DD-PBE0 on HSE06 geometries gives a substitutional aluminum impurity at the zirconium site next to a substitutional chlorine impurity at the oxygen site (Al_Zr–Cl_O) in monoclinic ZrO2 (charge -1, spin 1/2, on the O site with 3 Zr at a mean 2.09 Å, about C1 symmetry, nucleus: Zr with 6 O at 2.11 to 2.29 Å and 1 Cl at 2.52 Å, with the most spin) (remark: hardly checked against measurements for such a metal; the orbital term is left out, and may be large; the isotropic part lacks core polarization) an axial hyperfine parameter b of ⁹¹Zr (defined by A∥ = a + 2b) of -10.9 MHz.